Relaxed structures from a DFT study of an adlayer of CH3CH(CH2)CH3 on Al-terminated Ni2Al3(10-11)

They can include metastable forms and reference structures, such as a clean host or a free molecule. Learned potentials proposed many of the starting structures, and made any amorphous part.

A slab (Al60C8H18Ni30), relaxed in rev-vdW-DF2 with the first 50 atoms held:
116
Lattice="11.7163 0 0 -5.5533 10.3166 0 0 0 27.5" pbc="T T F"
Al 5.361 1.13 6
Al 1.908 3.193 6
Al -1.546 5.256 6
Al 6.716 7.32 6
Al 3.262 9.383 6
Al 2.685 0.572 6.108
Al 8.154 1.882 6.054
Al -0.769 2.635 6.108
Al 4.7 3.946 6.054
Al 7.493 4.698 6.108
Al 1.246 6.009 6.054
Al 4.039 6.762 6.108
Al -2.208 8.072 6.054
Al 0.585 8.825 6.108
Al 6.055 10.136 6.054
Ni 9.837 0.777 7.418
Ni 6.383 2.841 7.418
Ni 2.929 4.904 7.418
Ni -0.524 6.967 7.418
Ni -3.978 9.031 7.418
Ni 7.162 0.221 7.528
Ni 3.708 2.284 7.528
Ni 0.254 4.348 7.528
Ni -3.2 6.411 7.528
Ni 5.063 8.474 7.528
Al 2.598 0.427 8.839
Al -0.856 2.49 8.839
Al 7.407 4.553 8.839
Al 3.953 6.617 8.839
Al 0.499 8.68 8.839
Al 5.391 1.179 8.892
Al 8.184 1.932 8.946
Al 1.937 3.243 8.892
Al 4.73 3.995 8.946
Al -1.517 5.306 8.892
Al 1.276 6.059 8.946
Al 6.746 7.369 8.892
Al -2.178 8.122 8.946
Al 3.292 9.433 8.892
Al 6.085 10.185 8.946
Ni 7.074 0.074 10.257
Ni 3.62 2.138 10.257
Ni 0.166 4.201 10.257
Ni -3.287 6.264 10.257
Ni 4.975 8.328 10.257
Ni 0.945 1.582 10.366
Ni 9.207 3.645 10.366
Ni 5.753 5.708 10.366
Ni 2.299 7.771 10.366
Ni -1.155 9.835 10.366
Al 8.098 1.807 11.641
Al 4.652 3.873 11.637
Al 1.206 5.933 11.636
Al -2.247 7.987 11.642
Al 6.012 10.064 11.631
Al 2.62 0.454 11.718
Al 5.406 1.239 11.731
Al -0.842 2.522 11.718
Al -1.471 5.349 11.729
Al 3.968 6.642 11.728
Al 6.765 7.427 11.745
Al 3.333 9.476 11.746
Al 1.96 3.281 11.773
Al 7.443 4.621 11.778
Al 0.541 8.745 11.778
Ni 9.895 0.861 13.244
Ni 0.827 1.385 13.216
Ni 6.426 2.921 13.211
Ni 9.071 3.458 13.226
Ni 5.65 5.496 13.248
Ni -0.475 7.043 13.211
Ni 2.16 7.58 13.249
Ni -3.932 9.121 13.244
Ni -1.254 9.628 13.226
Ni 2.973 4.976 13.269
Al 5.402 1.079 14.393
Al 7.987 1.601 14.411
Al 4.523 3.625 14.406
Al -1.615 5.269 14.388
Al 1.044 5.696 14.403
Al 6.754 7.259 14.42
Al -2.374 7.795 14.413
Al 3.194 9.386 14.423
Al 5.854 9.799 14.39
Al 2.745 0.631 14.466
Al -0.744 2.719 14.465
Al 1.89 3.16 14.483
Al 4.085 6.838 14.459
Al 7.439 4.587 14.73
Al 0.514 8.724 14.731
H 5.186 4.015 16.531
H 0.94 6.416 16.484
C 7.36 4.174 16.71
C 0.215 8.468 16.718
H 7.832 3.175 16.812
H -0.883 8.531 16.855
C 5.963 4.162 17.342
H 8.019 4.865 17.266
H 5.751 6.337 17.289
C 0.749 7.162 17.317
H 2.833 7.82 17.325
H 0.629 9.333 17.266
H -1.203 6.271 17.703
H 5.923 2.03 17.802
C 5.634 5.501 17.998
C 2.098 7.359 18.005
C -0.26 6.472 18.236
C 5.756 2.995 18.309
H 4.604 5.522 18.383
H 2.51 6.401 18.358
H 0.128 5.514 18.618
H 4.736 2.99 18.727
H 6.319 5.682 18.843
H 1.984 8.025 18.876
H 6.471 3.065 19.145
H -0.491 7.121 19.096

A slab (Al60C12H27Ni30), relaxed in rev-vdW-DF2 with the first 50 atoms held:
129
Lattice="11.7163 0 0 -5.5533 10.3166 0 0 0 27.5" pbc="T T F"
Al 5.361 1.13 6
Al 1.908 3.193 6
Al -1.546 5.256 6
Al 6.716 7.32 6
Al 3.262 9.383 6
Al 2.685 0.572 6.108
Al 8.154 1.882 6.054
Al -0.769 2.635 6.108
Al 4.7 3.946 6.054
Al 7.493 4.698 6.108
Al 1.246 6.009 6.054
Al 4.039 6.762 6.108
Al -2.208 8.072 6.054
Al 0.585 8.825 6.108
Al 6.055 10.136 6.054
Ni 9.837 0.777 7.418
Ni 6.383 2.841 7.418
Ni 2.929 4.904 7.418
Ni -0.524 6.967 7.418
Ni -3.978 9.031 7.418
Ni 7.162 0.221 7.528
Ni 3.708 2.284 7.528
Ni 0.254 4.348 7.528
Ni -3.2 6.411 7.528
Ni 5.063 8.474 7.528
Al 2.598 0.427 8.839
Al -0.856 2.49 8.839
Al 7.407 4.553 8.839
Al 3.953 6.617 8.839
Al 0.499 8.68 8.839
Al 5.391 1.179 8.892
Al 8.184 1.932 8.946
Al 1.937 3.243 8.892
Al 4.73 3.995 8.946
Al -1.517 5.306 8.892
Al 1.276 6.059 8.946
Al 6.746 7.369 8.892
Al -2.178 8.122 8.946
Al 3.292 9.433 8.892
Al 6.085 10.185 8.946
Ni 7.074 0.074 10.257
Ni 3.62 2.138 10.257
Ni 0.166 4.201 10.257
Ni -3.287 6.264 10.257
Ni 4.975 8.328 10.257
Ni 0.945 1.582 10.366
Ni 9.207 3.645 10.366
Ni 5.753 5.708 10.366
Ni 2.299 7.771 10.366
Ni -1.155 9.835 10.366
Al 8.127 1.795 11.643
Al 4.653 3.873 11.64
Al 1.184 5.942 11.642
Al -2.259 8.011 11.623
Al 6.027 10.063 11.622
Al 5.435 1.25 11.704
Al 1.974 3.309 11.719
Al 7.429 4.573 11.704
Al -1.507 5.37 11.73
Al 3.96 6.647 11.704
Al 3.344 9.471 11.731
Al 2.645 0.506 11.812
Al -0.798 2.557 11.794
Al 6.765 7.402 11.775
Al 0.532 8.762 11.793
Ni 9.869 0.861 13.215
Ni 6.431 2.941 13.224
Ni 9.116 3.424 13.237
Ni 2.993 4.997 13.222
Ni 5.638 5.517 13.209
Ni -0.467 7.034 13.216
Ni 2.146 7.586 13.24
Ni -3.941 9.091 13.236
Ni 0.827 1.36 13.259
Ni -1.292 9.622 13.252
Al 5.33 1.104 14.348
Al 5.82 9.792 14.347
Al 7.954 1.617 14.43
Al 1.906 3.151 14.372
Al 4.522 3.654 14.414
Al 7.563 4.766 14.435
Al -1.472 5.175 14.385
Al 1.103 5.702 14.428
Al 4.066 6.859 14.435
Al -2.397 7.707 14.353
Al 3.15 9.413 14.386
Al 6.697 7.286 14.486
Al -0.801 2.503 14.745
Al 0.479 8.732 14.746
Al 2.618 0.441 14.771
H 8.534 2.054 16.416
H 1.198 6.434 16.414
C -1.02 2.229 16.742
C 0.353 8.432 16.748
C 2.393 0.241 16.77
H -0.529 1.26 16.949
H -4.236 10.313 16.89
H 4.813 1.59 16.979
H -0.729 8.44 16.978
H -2.624 9.647 17.103
H 2.422 2.358 17.227
H 9.022 4.379 17.207
H 3.029 7.934 17.23
C 9.26 2.209 17.278
H -0.425 2.988 17.281
C 0.993 7.143 17.279
H 0.777 9.307 17.27
H 9.227 0.078 17.731
C 2.751 1.409 17.704
H -0.888 6.131 17.708
C 4.261 1.502 17.932
C 8.85 3.541 17.902
C 2.359 7.39 17.916
C 8.991 1.036 18.221
H 7.785 3.544 18.185
C 0.067 6.357 18.208
H 2.851 6.445 18.197
H 4.628 0.596 18.443
H 7.936 1.007 18.542
H 0.523 5.404 18.524
H 4.524 2.376 18.55
H 9.449 3.732 18.807
H 2.245 8.003 18.825
H 0.936 1.282 18.918
H 9.624 1.12 19.119
C 2.028 1.301 19.053
H -0.156 6.951 19.109
H 2.321 0.372 19.57
H 2.276 2.148 19.713

A slab (Al60C12H27Ni30), relaxed in rev-vdW-DF2 with the first 50 atoms held:
129
Lattice="11.7163 0 0 -5.5533 10.3166 0 0 0 27.5" pbc="T T F"
Al 5.361 1.13 6
Al 1.908 3.193 6
Al -1.546 5.256 6
Al 6.716 7.32 6
Al 3.262 9.383 6
Al 2.685 0.572 6.108
Al 8.154 1.882 6.054
Al -0.769 2.635 6.108
Al 4.7 3.946 6.054
Al 7.493 4.698 6.108
Al 1.246 6.009 6.054
Al 4.039 6.762 6.108
Al -2.208 8.072 6.054
Al 0.585 8.825 6.108
Al 6.055 10.136 6.054
Ni 9.837 0.777 7.418
Ni 6.383 2.841 7.418
Ni 2.929 4.904 7.418
Ni -0.524 6.967 7.418
Ni -3.978 9.031 7.418
Ni 7.162 0.221 7.528
Ni 3.708 2.284 7.528
Ni 0.254 4.348 7.528
Ni -3.2 6.411 7.528
Ni 5.063 8.474 7.528
Al 2.598 0.427 8.839
Al -0.856 2.49 8.839
Al 7.407 4.553 8.839
Al 3.953 6.617 8.839
Al 0.499 8.68 8.839
Al 5.391 1.179 8.892
Al 8.184 1.932 8.946
Al 1.937 3.243 8.892
Al 4.73 3.995 8.946
Al -1.517 5.306 8.892
Al 1.276 6.059 8.946
Al 6.746 7.369 8.892
Al -2.178 8.122 8.946
Al 3.292 9.433 8.892
Al 6.085 10.185 8.946
Ni 7.074 0.074 10.257
Ni 3.62 2.138 10.257
Ni 0.166 4.201 10.257
Ni -3.287 6.264 10.257
Ni 4.975 8.328 10.257
Ni 0.945 1.582 10.366
Ni 9.207 3.645 10.366
Ni 5.753 5.708 10.366
Ni 2.299 7.771 10.366
Ni -1.155 9.835 10.366
Al 8.126 1.795 11.642
Al 4.653 3.873 11.641
Al 1.184 5.942 11.641
Al -2.259 8.01 11.623
Al 6.027 10.063 11.622
Al 5.434 1.249 11.704
Al 1.974 3.309 11.719
Al 7.429 4.574 11.705
Al -1.507 5.369 11.731
Al 3.96 6.648 11.706
Al 3.344 9.471 11.731
Al 2.645 0.505 11.811
Al -0.798 2.557 11.794
Al 6.765 7.402 11.775
Al 0.532 8.761 11.793
Ni 9.869 0.86 13.216
Ni 6.43 2.94 13.224
Ni 9.115 3.422 13.238
Ni 2.993 4.996 13.222
Ni 5.637 5.516 13.21
Ni -0.468 7.034 13.216
Ni 2.145 7.585 13.241
Ni -3.941 9.091 13.236
Ni 0.827 1.36 13.258
Ni -1.293 9.622 13.252
Al 5.329 1.103 14.348
Al 5.82 9.793 14.347
Al 7.953 1.613 14.428
Al 1.906 3.15 14.373
Al 4.522 3.654 14.415
Al 7.562 4.764 14.438
Al -1.476 5.175 14.386
Al 1.101 5.699 14.427
Al 4.064 6.856 14.438
Al -2.397 7.708 14.353
Al 3.151 9.411 14.386
Al 6.696 7.286 14.485
Al -0.801 2.502 14.745
Al 0.478 8.73 14.746
Al 2.618 0.441 14.771
H 8.543 2.017 16.41
H 1.167 6.423 16.41
C -1.015 2.234 16.743
C 0.353 8.434 16.749
C 2.388 0.232 16.77
H -4.239 10.294 16.885
H -0.489 1.286 16.958
H 4.79 1.617 16.982
H -0.726 8.472 16.985
H -2.622 9.64 17.1
H 2.39 2.346 17.242
C 9.265 2.165 17.277
H -0.449 3.019 17.274
H 8.97 4.33 17.263
C 0.959 7.128 17.278
H 3.011 7.875 17.272
H 0.804 9.298 17.266
H 9.285 0.022 17.667
C 2.734 1.397 17.712
H -0.949 6.147 17.66
C 4.243 1.509 17.936
C 8.822 3.469 17.936
C 2.318 7.34 17.941
C 9.024 0.959 18.184
H 7.757 3.436 18.22
C 0.001 6.35 18.18
H 2.785 6.382 18.222
H 4.625 0.603 18.435
H 7.971 0.894 18.503
H 0.432 5.386 18.496
H 4.495 2.379 18.563
H 9.416 3.652 18.846
H 0.924 1.238 18.93
H 2.202 7.947 18.854
H 9.656 1.032 19.085
C 2.016 1.268 19.061
H -0.23 6.94 19.082
H 2.322 0.338 19.569
H 2.257 2.113 19.728

A slab (Al60C12H27Ni30), relaxed in rev-vdW-DF2 with the first 50 atoms held:
129
Lattice="11.7163 0 0 -5.5533 10.3166 0 0 0 27.5" pbc="T T F"
Al 5.361 1.13 6
Al 1.908 3.193 6
Al -1.546 5.256 6
Al 6.716 7.32 6
Al 3.262 9.383 6
Al 2.685 0.572 6.108
Al 8.154 1.882 6.054
Al -0.769 2.635 6.108
Al 4.7 3.946 6.054
Al 7.493 4.698 6.108
Al 1.246 6.009 6.054
Al 4.039 6.762 6.108
Al -2.208 8.072 6.054
Al 0.585 8.825 6.108
Al 6.055 10.136 6.054
Ni 9.837 0.777 7.418
Ni 6.383 2.841 7.418
Ni 2.929 4.904 7.418
Ni -0.524 6.967 7.418
Ni -3.978 9.031 7.418
Ni 7.162 0.221 7.528
Ni 3.708 2.284 7.528
Ni 0.254 4.348 7.528
Ni -3.2 6.411 7.528
Ni 5.063 8.474 7.528
Al 2.598 0.427 8.839
Al -0.856 2.49 8.839
Al 7.407 4.553 8.839
Al 3.953 6.617 8.839
Al 0.499 8.68 8.839
Al 5.391 1.179 8.892
Al 8.184 1.932 8.946
Al 1.937 3.243 8.892
Al 4.73 3.995 8.946
Al -1.517 5.306 8.892
Al 1.276 6.059 8.946
Al 6.746 7.369 8.892
Al -2.178 8.122 8.946
Al 3.292 9.433 8.892
Al 6.085 10.185 8.946
Ni 7.074 0.074 10.257
Ni 3.62 2.138 10.257
Ni 0.166 4.201 10.257
Ni -3.287 6.264 10.257
Ni 4.975 8.328 10.257
Ni 0.945 1.582 10.366
Ni 9.207 3.645 10.366
Ni 5.753 5.708 10.366
Ni 2.299 7.771 10.366
Ni -1.155 9.835 10.366
Al 8.127 1.795 11.643
Al 4.653 3.873 11.64
Al 1.184 5.943 11.642
Al -2.259 8.011 11.623
Al 6.027 10.063 11.622
Al 5.434 1.249 11.704
Al 1.974 3.309 11.719
Al 7.429 4.573 11.704
Al -1.507 5.37 11.73
Al 3.96 6.647 11.704
Al 3.344 9.471 11.731
Al 2.645 0.506 11.812
Al -0.798 2.557 11.795
Al 6.765 7.402 11.775
Al 0.532 8.762 11.793
Ni 9.869 0.861 13.216
Ni 6.431 2.94 13.224
Ni 9.116 3.423 13.238
Ni 2.993 4.997 13.222
Ni 5.638 5.517 13.209
Ni -0.467 7.034 13.216
Ni 2.146 7.586 13.24
Ni -3.941 9.091 13.237
Ni 0.827 1.36 13.26
Ni -1.292 9.622 13.253
Al 5.33 1.103 14.348
Al 5.82 9.792 14.347
Al 7.955 1.617 14.431
Al 1.906 3.151 14.373
Al 4.522 3.654 14.414
Al 7.563 4.766 14.435
Al -1.473 5.175 14.385
Al 1.103 5.701 14.428
Al 4.066 6.859 14.435
Al -2.397 7.707 14.353
Al 3.149 9.413 14.386
Al 6.697 7.286 14.486
Al -0.801 2.502 14.746
Al 0.479 8.73 14.748
Al 2.619 0.442 14.771
H 8.535 2.048 16.42
H 1.199 6.429 16.418
C -1.019 2.229 16.743
C 0.347 8.424 16.749
C 2.393 0.242 16.771
H -0.526 1.261 16.95
H -4.235 10.31 16.89
H 4.809 1.601 16.982
H -0.736 8.422 16.973
H -2.621 9.649 17.104
H 2.416 2.359 17.229
H 9.019 4.375 17.21
H 3.027 7.94 17.222
C 9.262 2.205 17.281
H -0.425 2.988 17.282
C 0.995 7.14 17.282
H 0.76 9.302 17.276
H 9.235 0.074 17.736
C 2.748 1.409 17.706
H -0.879 6.12 17.722
C 4.257 1.507 17.935
C 8.85 3.537 17.905
C 2.362 7.395 17.912
C 8.997 1.032 18.225
H 7.785 3.538 18.191
C 0.077 6.353 18.217
H 2.86 6.454 18.194
H 4.627 0.601 18.442
H 7.943 1.001 18.548
H 0.539 5.404 18.536
H 4.517 2.38 18.556
H 9.45 3.729 18.81
H 2.249 8.011 18.82
H 0.933 1.277 18.919
H 9.632 1.119 19.122
C 2.024 1.299 19.055
H -0.147 6.95 19.116
H 2.319 0.37 19.571
H 2.27 2.146 19.715

A slab (Al60C12H27Ni30), relaxed in rev-vdW-DF2 with the first 50 atoms held:
129
Lattice="11.7163 0 0 -5.5533 10.3166 0 0 0 27.5" pbc="T T F"
Al 5.361 1.13 6
Al 1.908 3.193 6
Al -1.546 5.256 6
Al 6.716 7.32 6
Al 3.262 9.383 6
Al 2.685 0.572 6.108
Al 8.154 1.882 6.054
Al -0.769 2.635 6.108
Al 4.7 3.946 6.054
Al 7.493 4.698 6.108
Al 1.246 6.009 6.054
Al 4.039 6.762 6.108
Al -2.208 8.072 6.054
Al 0.585 8.825 6.108
Al 6.055 10.136 6.054
Ni 9.837 0.777 7.418
Ni 6.383 2.841 7.418
Ni 2.929 4.904 7.418
Ni -0.524 6.967 7.418
Ni -3.978 9.031 7.418
Ni 7.162 0.221 7.528
Ni 3.708 2.284 7.528
Ni 0.254 4.348 7.528
Ni -3.2 6.411 7.528
Ni 5.063 8.474 7.528
Al 2.598 0.427 8.839
Al -0.856 2.49 8.839
Al 7.407 4.553 8.839
Al 3.953 6.617 8.839
Al 0.499 8.68 8.839
Al 5.391 1.179 8.892
Al 8.184 1.932 8.946
Al 1.937 3.243 8.892
Al 4.73 3.995 8.946
Al -1.517 5.306 8.892
Al 1.276 6.059 8.946
Al 6.746 7.369 8.892
Al -2.178 8.122 8.946
Al 3.292 9.433 8.892
Al 6.085 10.185 8.946
Ni 7.074 0.074 10.257
Ni 3.62 2.138 10.257
Ni 0.166 4.201 10.257
Ni -3.287 6.264 10.257
Ni 4.975 8.328 10.257
Ni 0.945 1.582 10.366
Ni 9.207 3.645 10.366
Ni 5.753 5.708 10.366
Ni 2.299 7.771 10.366
Ni -1.155 9.835 10.366
Al 8.125 1.796 11.642
Al 4.659 3.869 11.64
Al 1.183 5.943 11.643
Al -2.258 8.013 11.622
Al 6.025 10.061 11.623
Al 5.432 1.243 11.719
Al 1.978 3.314 11.704
Al 7.43 4.574 11.704
Al -1.507 5.37 11.731
Al 3.96 6.645 11.704
Al 3.343 9.472 11.73
Al 2.646 0.506 11.812
Al -0.799 2.558 11.793
Al 6.765 7.402 11.775
Al 0.531 8.763 11.795
Ni 9.869 0.86 13.216
Ni 6.436 2.94 13.222
Ni 9.117 3.422 13.241
Ni 2.996 4.993 13.224
Ni 5.64 5.516 13.209
Ni -0.465 7.035 13.216
Ni 2.148 7.586 13.238
Ni -3.942 9.092 13.237
Ni 0.823 1.359 13.253
Ni -1.293 9.625 13.26
Al 1.9 3.153 14.348
Al -2.398 7.703 14.347
Al 5.327 1.107 14.373
Al 7.953 1.612 14.43
Al 4.528 3.65 14.414
Al 7.566 4.768 14.435
Al -1.466 5.172 14.386
Al 1.107 5.706 14.43
Al 4.067 6.856 14.434
Al 3.155 9.41 14.384
Al 5.823 9.795 14.353
Al 6.696 7.287 14.486
Al -0.8 2.497 14.747
Al 0.484 8.733 14.748
Al 2.603 0.452 14.771
H 8.553 2.032 16.421
H 1.219 6.42 16.423
C -1.003 2.242 16.749
C 0.344 8.405 16.744
C 2.534 0.157 16.771
H -0.742 8.366 16.946
H -2.734 9.408 16.888
H -0.483 1.292 16.976
H 2.606 2.929 16.983
H 1.478 0.205 17.104
H 4.393 1.168 17.231
H 9.004 4.36 17.227
H 3.037 7.966 17.19
C 9.277 2.193 17.284
H -0.431 3.028 17.272
C 1.017 7.137 17.283
H 0.718 9.291 17.288
H 9.283 0.059 17.722
C 3.398 1.017 17.707
H -0.835 6.092 17.761
C 2.778 2.396 17.936
C 8.846 3.515 17.917
C 2.388 7.418 17.893
C 9.029 1.01 18.218
H 7.781 3.5 18.2
C 0.124 6.347 18.24
H 2.903 6.486 18.178
H 1.803 2.299 18.441
H 7.975 0.958 18.539
H 3.426 3.034 18.559
H 0.606 5.409 18.564
H 9.441 3.709 18.824
H 2.277 8.04 18.796
H -1.426 9.666 18.92
C 3.637 0.325 19.055
H 9.661 1.1 19.117
H -0.097 6.95 19.135
H 2.678 0.153 19.571
H 4.272 0.938 19.716

A slab (Al60C16H36Ni30), relaxed in rev-vdW-DF2 with the first 50 atoms held:
142
Lattice="11.7163 0 0 -5.5533 10.3166 0 0 0 27.5" pbc="T T F"
Al 5.361 1.13 6
Al 1.908 3.193 6
Al -1.546 5.256 6
Al 6.716 7.32 6
Al 3.262 9.383 6
Al 2.685 0.572 6.108
Al 8.154 1.882 6.054
Al -0.769 2.635 6.108
Al 4.7 3.946 6.054
Al 7.493 4.698 6.108
Al 1.246 6.009 6.054
Al 4.039 6.762 6.108
Al -2.208 8.072 6.054
Al 0.585 8.825 6.108
Al 6.055 10.136 6.054
Ni 9.837 0.777 7.418
Ni 6.383 2.841 7.418
Ni 2.929 4.904 7.418
Ni -0.524 6.967 7.418
Ni -3.978 9.031 7.418
Ni 7.162 0.221 7.528
Ni 3.708 2.284 7.528
Ni 0.254 4.348 7.528
Ni -3.2 6.411 7.528
Ni 5.063 8.474 7.528
Al 2.598 0.427 8.839
Al -0.856 2.49 8.839
Al 7.407 4.553 8.839
Al 3.953 6.617 8.839
Al 0.499 8.68 8.839
Al 5.391 1.179 8.892
Al 8.184 1.932 8.946
Al 1.937 3.243 8.892
Al 4.73 3.995 8.946
Al -1.517 5.306 8.892
Al 1.276 6.059 8.946
Al 6.746 7.369 8.892
Al -2.178 8.122 8.946
Al 3.292 9.433 8.892
Al 6.085 10.185 8.946
Ni 7.074 0.074 10.257
Ni 3.62 2.138 10.257
Ni 0.166 4.201 10.257
Ni -3.287 6.264 10.257
Ni 4.975 8.328 10.257
Ni 0.945 1.582 10.366
Ni 9.207 3.645 10.366
Ni 5.753 5.708 10.366
Ni 2.299 7.771 10.366
Ni -1.155 9.835 10.366
Al 8.121 1.808 11.635
Al 4.671 3.869 11.636
Al 1.198 5.941 11.636
Al -2.254 8.012 11.632
Al 6.016 10.078 11.615
Al 5.432 1.239 11.72
Al 1.983 3.311 11.704
Al -1.481 5.38 11.698
Al 3.974 6.649 11.715
Al 6.764 7.434 11.724
Al 3.336 9.475 11.729
Al 2.646 0.512 11.806
Al -0.804 2.576 11.814
Al 7.465 4.626 11.792
Al 0.536 8.766 11.789
Ni 9.874 0.847 13.213
Ni 6.429 2.93 13.2
Ni 2.986 4.992 13.216
Ni 5.656 5.492 13.238
Ni -0.46 7.044 13.195
Ni 2.152 7.576 13.228
Ni -3.928 9.107 13.209
Ni 0.811 1.362 13.254
Ni 9.082 3.419 13.268
Ni -1.29 9.63 13.259
Al 1.865 3.166 14.347
Al -1.523 5.199 14.332
Al 5.84 9.771 14.336
Al 5.325 1.111 14.373
Al 7.944 1.569 14.398
Al 4.506 3.637 14.4
Al 1.083 5.705 14.417
Al 4.083 6.835 14.439
Al 6.754 7.262 14.378
Al -2.377 7.732 14.375
Al 3.182 9.377 14.382
Al 7.457 4.592 14.739
Al 0.498 8.732 14.735
Al 2.602 0.468 14.761
Al -0.851 2.466 14.779
H 1.115 6.383 16.399
C 7.372 4.389 16.748
C 0.387 8.427 16.737
C 2.556 0.165 16.759
C -0.95 2.532 16.8
H 5.139 10.051 16.792
H 7.355 3.291 16.897
H 6.618 7.081 16.893
H -2.72 9.412 16.87
H 8.867 1.485 17.007
H 2.62 2.932 17
H -1.231 3.581 17.015
H 5.275 4.93 16.954
H -0.689 8.499 16.977
H 1.503 0.219 17.097
H 4.423 1.17 17.216
H 0.073 2.424 17.201
H 8.334 4.731 17.176
H 3.03 7.763 17.226
C 0.949 7.101 17.266
H 0.867 9.277 17.255
C 6.218 5.016 17.546
C 9.821 1.596 17.575
C 3.43 1.015 17.696
H -0.994 6.203 17.682
C 10.411 0.199 17.756
C 6.46 6.501 17.822
C 2.811 2.391 17.944
C 2.326 7.257 17.908
H 2.757 6.28 18.183
C -0.026 6.366 18.186
H 4.146 9.833 18.246
H 11.323 0.244 18.376
H 7.368 6.631 18.436
H 5.613 6.963 18.353
H 1.847 2.286 18.468
H 0.367 5.384 18.497
H 3.464 3.024 18.563
H 5.811 3.206 18.704
H 2.249 7.87 18.822
H 9.006 3.167 18.86
C 5.992 4.28 18.872
H -1.388 9.656 18.896
C 3.674 0.313 19.039
C 9.464 2.172 18.951
H -0.217 6.967 19.091
H 5.133 4.694 19.425
H 8.761 1.519 19.494
H 6.882 4.372 19.515
H 2.716 0.136 19.555
H 10.376 2.273 19.564
H 4.309 0.923 19.703

A slab (Al60C16H36Ni30), relaxed in rev-vdW-DF2 with the first 50 atoms held:
142
Lattice="11.7163 0 0 -5.5533 10.3166 0 0 0 27.5" pbc="T T F"
Al 5.361 1.13 6
Al 1.908 3.193 6
Al -1.546 5.256 6
Al 6.716 7.32 6
Al 3.262 9.383 6
Al 2.685 0.572 6.108
Al 8.154 1.882 6.054
Al -0.769 2.635 6.108
Al 4.7 3.946 6.054
Al 7.493 4.698 6.108
Al 1.246 6.009 6.054
Al 4.039 6.762 6.108
Al -2.208 8.072 6.054
Al 0.585 8.825 6.108
Al 6.055 10.136 6.054
Ni 9.837 0.777 7.418
Ni 6.383 2.841 7.418
Ni 2.929 4.904 7.418
Ni -0.524 6.967 7.418
Ni -3.978 9.031 7.418
Ni 7.162 0.221 7.528
Ni 3.708 2.284 7.528
Ni 0.254 4.348 7.528
Ni -3.2 6.411 7.528
Ni 5.063 8.474 7.528
Al 2.598 0.427 8.839
Al -0.856 2.49 8.839
Al 7.407 4.553 8.839
Al 3.953 6.617 8.839
Al 0.499 8.68 8.839
Al 5.391 1.179 8.892
Al 8.184 1.932 8.946
Al 1.937 3.243 8.892
Al 4.73 3.995 8.946
Al -1.517 5.306 8.892
Al 1.276 6.059 8.946
Al 6.746 7.369 8.892
Al -2.178 8.122 8.946
Al 3.292 9.433 8.892
Al 6.085 10.185 8.946
Ni 7.074 0.074 10.257
Ni 3.62 2.138 10.257
Ni 0.166 4.201 10.257
Ni -3.287 6.264 10.257
Ni 4.975 8.328 10.257
Ni 0.945 1.582 10.366
Ni 9.207 3.645 10.366
Ni 5.753 5.708 10.366
Ni 2.299 7.771 10.366
Ni -1.155 9.835 10.366
Al 8.121 1.808 11.635
Al 4.671 3.869 11.636
Al 1.198 5.941 11.635
Al -2.254 8.012 11.632
Al 6.016 10.077 11.615
Al 5.432 1.239 11.72
Al 1.983 3.311 11.705
Al -1.481 5.379 11.698
Al 3.974 6.649 11.715
Al 6.764 7.434 11.724
Al 3.336 9.476 11.728
Al 2.646 0.512 11.806
Al -0.805 2.576 11.814
Al 7.465 4.626 11.792
Al 0.536 8.766 11.789
Ni 9.874 0.847 13.213
Ni 6.429 2.93 13.199
Ni 2.986 4.992 13.216
Ni 5.656 5.491 13.238
Ni -0.46 7.044 13.195
Ni 2.152 7.575 13.228
Ni -3.928 9.107 13.209
Ni 0.81 1.362 13.255
Ni 9.083 3.419 13.269
Ni -1.289 9.629 13.26
Al 1.865 3.165 14.348
Al -1.524 5.199 14.332
Al 5.839 9.771 14.336
Al 5.328 1.11 14.372
Al 7.945 1.57 14.399
Al 4.506 3.636 14.399
Al 1.081 5.702 14.414
Al 4.083 6.835 14.439
Al 6.754 7.262 14.378
Al -2.378 7.732 14.376
Al 3.181 9.377 14.381
Al 7.457 4.593 14.738
Al 0.498 8.73 14.736
Al 2.603 0.469 14.76
Al -0.85 2.466 14.779
H 1.133 6.382 16.391
C 7.365 4.39 16.747
C 0.394 8.419 16.739
C 2.566 0.171 16.759
C -0.958 2.531 16.8
H 5.154 10.05 16.79
H 7.33 3.292 16.896
H 5.277 4.967 16.947
H 6.659 7.092 16.894
H -2.693 9.423 16.872
H 8.865 1.47 16.994
H 2.584 2.936 16.995
H -1.248 3.577 17.013
H -0.681 8.486 16.984
H 1.515 0.212 17.101
H 4.421 1.206 17.202
H 0.064 2.429 17.206
H 8.331 4.718 17.178
H 3.04 7.771 17.223
C 0.964 7.095 17.261
H 0.873 9.27 17.257
C 6.219 5.035 17.542
C 9.815 1.588 17.568
C 3.434 1.036 17.689
H -0.972 6.182 17.675
C 10.416 0.196 17.752
C 6.486 6.515 17.821
C 2.795 2.402 17.94
C 2.341 7.256 17.902
C -0.005 6.348 18.178
H 2.779 6.28 18.169
H 4.153 9.823 18.237
H 5.645 6.992 18.349
H 11.323 0.248 18.377
H 7.394 6.628 18.439
H 1.837 2.282 18.474
H 0.395 5.367 18.483
H 3.442 3.049 18.55
H 5.779 3.23 18.696
H 2.26 7.861 18.821
C 9.445 2.159 18.943
H 8.981 3.15 18.852
C 5.975 4.3 18.866
H -1.347 9.691 18.886
C 3.7 0.34 19.031
H -0.197 6.943 19.087
H 5.119 4.727 19.416
H 8.743 1.499 19.48
H 6.864 4.378 19.514
H 2.748 0.147 19.555
H 10.352 2.265 19.563
H 4.329 0.961 19.69
